Si(111), with one CH3 on each top Si atom, recoil ejection of Si from the surface, kick along the outward normal to the Si atom, which has 4 Si-Si bonds to the surface and lies 3.09 Å below the highest atom, 1.15 nm² cell at 0 K, one trajectory after a recoil of 16.5 eV by r2SCAN molecular dynamics => local magnetic moment in the atomic spheres of the Si at 49.76 fs 0.38 Bohr magnetons, local magnetic moment in the atomic spheres of the Si at 64.76 fs 0.45 Bohr magnetons, local magnetic moment in the atomic spheres of the Si at 87.26 fs 0.47 Bohr magnetons, local magnetic moment in the atomic spheres of the Si at 211.76 fs 0.58 Bohr magnetons, local magnetic moment in the atomic spheres of the Si at 247.76 fs 0.57 Bohr magnetons
bare Si$_{0.5}$Ge$_{0.5}$(100)-p(2×2) with asymmetric dimers, recoil ejection of Si from the surface, kick 25° from the outward normal at a random open azimuth to the Si atom, which has 3 Si-Ge bonds to the surface and lies 0.88 Å below the highest atom, 1.22 nm² cell at 0 K, one trajectory after a recoil of 6.818 eV by r2SCAN molecular dynamics => local magnetic moment in the atomic spheres of the Si at 93.01 fs 0.54 Bohr magnetons, local magnetic moment in the atomic spheres of the Si at 118.68 fs 0.56 Bohr magnetons